Calculated properties

I2 Se1 Si1 (space group C2/m) (keeping the SiSeBr<sub>2</sub> lattice) was studied in rev-vdW-DF2, where its ⟨d<sub>NN</sub>⟩ equals 2.500 Å and its average first-shell bond length around the I site equals 2.711 Å. Within PBEsol, Hf1 Ni2 Sb2 Sr1 (space group R3m) (under uniaxial strain of +2% in the [1-100] direction, other dimensions fixed) is found to have a ⟨d<sub>NN</sub>⟩ of 2.596 Å, a minimum first-shell coordination distance d<sub>min</sub> of Ni of 2.373 Å and a longest Ni bond length in the first coordination shell of 2.705 Å. Within PBE+D3(BJ), cinnabar (mercury sulfide) (space group P3<sub>2</sub>21) (-3% biaxial (0001) strain at constant perpendicular cell length) is found to have a ⟨d<sub>NN</sub>⟩ of 2.423 Å, a minimum first-shell coordination distance d<sub>min</sub> of Hg of 2.423 Å and a longest Hg bond length in the first coordination shell of 2.423 Å. A sheet of NbSe2 (-1.2% uniaxial strain in its plane, at right angles to a shortest lattice vector) was studied in PBEsol, where its ⟨d<sub>NN</sub>⟩ equals 2.577 Å, its thickness between the outermost atoms equals 3.350 Å, its minimum first-shell coordination distance d<sub>min</sub> of Nb equals 2.577 Å, its longest Nb bond length in the first coordination shell equals 2.586 Å and its resulting in-plane strain in the transverse direction equals 0.468 %. Within LDA, a sheet of HfSSe is found to have a ⟨d<sub>NN</sub>⟩ of 2.551 Å, a thickness between the outermost atoms of 2.997 Å, a lattice parameter along the a axis of 3.619 Å and a mean bond length between the Hf site and its 6 nearest neighbours of 2.573 Å. Ag5 In3 Sb4 (space group Pmm2) (sheared by +1.8% between the [001] and [010] axes) was studied in PBEsol, where its ⟨d<sub>NN</sub>⟩ equals 2.936 Å, its minimum first-shell coordination distance d<sub>min</sub> of Sb equals 2.892 Å and its longest Sb bond length in the first coordination shell equals 3.314 Å. Within r2SCAN, B3V3N8 (space group P-6) (-4.5% uniaxial strain along [1-100], other dimensions held) is found to have a ⟨d<sub>NN</sub>⟩ of 1.606 Å, a minimum first-shell coordination distance d<sub>min</sub> of V of 1.725 Å and a longest V bond length in the first coordination shell of 1.831 Å. Within PBEsol, Au1 In1 O2 (space group P6<sub>3</sub>/mmc) (under uniaxial strain of +2.4% in the [11-20] direction, other dimensions fixed) is found to have a ⟨d<sub>NN</sub>⟩ of 2.078 Å, a minimum first-shell coordination distance d<sub>min</sub> of O of 2.042 Å and a longest O bond length in the first coordination shell of 2.206 Å. Within PBE, ZrPtSi (space group Pnma) (+1.5% shear strain between [100] and [001]) is found to have a ⟨d<sub>NN</sub>⟩ of 2.585 Å, a minimum first-shell coordination distance d<sub>min</sub> of Zr of 2.764 Å and a longest Zr bond length in the first coordination shell of 3.525 Å. ordered CoCuAl<sub>0.5</sub>Ga<sub>0.5</sub>As (space group Pm) (+2.4% biaxial (100) strain at constant perpendicular cell length) was studied in PBE, where its ⟨d<sub>NN</sub>⟩ equals 2.383 Å, its minimum first-shell coordination distance d<sub>min</sub> of Ga equals 2.412 Å and its longest Ga bond length in the first coordination shell equals 2.960 Å. Co1 Cu1 Ni1 Ti1 (space group P4mm) (keeping the TiCoCuAl lattice) was studied in PBEsol, where its ⟨d<sub>NN</sub>⟩ equals 2.490 Å and its mean bond length between the Ni site and its 13 nearest neighbours equals 2.626 Å. Within r2SCAN, O9 Pb3 Ti2 Zr1 (space group Pm) (sheared by +3% between the [100] and [010] axes) is found to have a ⟨d<sub>NN</sub>⟩ of 2.011 Å, a minimum first-shell coordination distance d<sub>min</sub> of Zr of 1.970 Å and a longest Zr bond length in the first coordination shell of 2.409 Å. Within PBEsol, Ta3 Zn1 (space group Pmm2) (keeping the Hf<sub>3</sub>Zn lattice) is found to have a ⟨d<sub>NN</sub>⟩ of 2.964 Å and a mean bond length between the Ta site and its 12 nearest neighbours of 3.032 Å. Within PBEsol, ordered Hf<sub>0.25</sub>Zr<sub>0.75</sub>O<sub>2</sub> (space group P-4m2) (+1.5% biaxial (001) strain at constant perpendicular cell length) is found to have a ⟨d<sub>NN</sub>⟩ of 2.084 Å, a minimum first-shell coordination distance d<sub>min</sub> of O of 2.080 Å and a longest O bond length in the first coordination shell of 2.086 Å. ordered LiTa<sub>0.5</sub>Nb<sub>0.5</sub>O<sub>3</sub> (space group R3) (+1.6% biaxial (0001) strain at constant perpendicular cell length) was studied in PBEsol, where its ⟨d<sub>NN</sub>⟩ equals 1.941 Å, its minimum first-shell coordination distance d<sub>min</sub> of Li equals 2.094 Å and its longest Li bond length in the first coordination shell equals 2.292 Å. A freestanding sheet of tungsten disulfide (uniaxial strain of +1% parallel to the shortest primitive vector) was studied in r2SCAN, where its ⟨d<sub>NN</sub>⟩ equals 2.406 Å, its thickness between the outermost atoms equals 3.110 Å, its minimum first-shell coordination distance d<sub>min</sub> of W equals 2.406 Å, its longest W bond length in the first coordination shell equals 2.415 Å and its resulting in-plane strain in the transverse direction equals -0.234 %. zincblende zinc telluride (+1% biaxial (001) strain at constant perpendicular cell length) was studied in PBE, where its ⟨d<sub>NN</sub>⟩ equals 2.694 Å, its minimum first-shell coordination distance d<sub>min</sub> of Zn equals 2.694 Å and its longest Zn bond length in the first coordination shell equals 2.694 Å. C1 Hf1 In1 Zr1 (space group P-6m2) (keeping the ZrTiInC lattice) was studied in r2SCAN, where its ⟨d<sub>NN</sub>⟩ equals 2.445 Å and its mean bond length between the Hf site and its 3 nearest neighbours equals 2.221 Å. Within PBE, TiCd2 (space group P63/mmc) (on the lattice of TiZn2) is found to have a ⟨d<sub>NN</sub>⟩ of 2.634 Å and an average first-shell bond length around the Cd site of 2.716 Å. iron diselenide (space group Pnnm) (keeping the FeTe<sub>2</sub> lattice) was studied in PBEsol, where its ⟨d<sub>NN</sub>⟩ equals 2.504 Å and its mean bond length between the Se site and its 3 nearest neighbours equals 2.536 Å. calcium selenate (space group Cmcm) (keeping the CaSO<sub>4</sub> lattice) was studied in r2SCAN, where its ⟨d<sub>NN</sub>⟩ equals 1.739 Å and its mean bond length between the Se site and its 4 nearest neighbours equals 1.634 Å. β-iron selenide (space group P4/nmm) (keeping the FeTe lattice) was studied in rev-vdW-DF2, where its ⟨d<sub>NN</sub>⟩ equals 2.304 Å and its mean bond length between the Se site and its 4 nearest neighbours equals 2.304 Å. Within PBEsol, strontium aluminum niobate (space group P4/mmm) (keeping the Sr<sub>2</sub>ScNbO<sub>6</sub> lattice) is found to have a ⟨d<sub>NN</sub>⟩ of 2.136 Å and a mean bond length between the Al site and its 6 nearest neighbours of 2.026 Å. lithium niobate (space group P2<sub>1</sub>/c) (under uniaxial strain of -2.25% in the [100] direction, other dimensions fixed) was studied in PBEsol, where its ⟨d<sub>NN</sub>⟩ equals 1.894 Å, its minimum first-shell coordination distance d<sub>min</sub> of Li equals 1.877 Å and its longest Li bond length in the first coordination shell equals 2.233 Å. tantalum carbide (space group Fm-3m) (keeping the ZrC lattice) was studied in PBEsol, where its ⟨d<sub>NN</sub>⟩ equals 2.336 Å and its mean bond length between the Ta site and its 6 nearest neighbours equals 2.336 Å. Nb1 O6 Sr2 Ti1 (space group P4/mmm) (+3% biaxial (110) strain at constant perpendicular cell length) was studied in PBEsol, where its ⟨d<sub>NN</sub>⟩ equals 2.167 Å, its minimum first-shell coordination distance d<sub>min</sub> of O equals 2.012 Å and its longest O bond length in the first coordination shell equals 2.040 Å. Ga8Se7S (space group P3m1) (+1% biaxial strain in the (0001) plane, other dimensions held) was studied in PBE+D3(BJ), where its ⟨d<sub>NN</sub>⟩ equals 2.457 Å, its minimum first-shell coordination distance d<sub>min</sub> of Ga equals 2.403 Å and its longest Ga bond length in the first coordination shell equals 2.483 Å. alpha-germanium telluride (+2.25% biaxial (0001) strain at constant perpendicular cell length) was studied in PBE, where its ⟨d<sub>NN</sub>⟩ equals 2.882 Å, its minimum first-shell coordination distance d<sub>min</sub> of Te equals 2.882 Å and its longest Te bond length in the first coordination shell equals 2.882 Å. Within r2SCAN, As1 Ga6 Sb5 (space group Cm) (keeping the In<sub>6</sub>AsSb<sub>5</sub> lattice) is found to have a ⟨d<sub>NN</sub>⟩ of 2.765 Å and a mean bond length between the Ga site and its 4 nearest neighbours of 2.809 Å. CaZnGeSb2 (space group P-6m2) (on the lattice of CaZnGeAs2) was studied in r²SCAN+rVV10, where its ⟨d<sub>NN</sub>⟩ equals 2.650 Å and its mean bond length between the Sb site and its 3 nearest neighbours equals 2.586 Å. Within r2SCAN, CsPbBrCl2 (space group P4/mmm) (-3% biaxial strain in the (100) plane, other dimensions held) is found to have a ⟨d<sub>NN</sub>⟩ of 3.033 Å, a minimum first-shell coordination distance d<sub>min</sub> of Cl of 2.747 Å and a longest Cl bond length in the first coordination shell of 2.832 Å. Within PBEsol, ZrZn3 (space group Pm-3m) (on the lattice of TiZn3) is found to have a ⟨d<sub>NN</sub>⟩ of 2.729 Å and a mean bond length between the Zr site and its 12 nearest neighbours of 2.729 Å.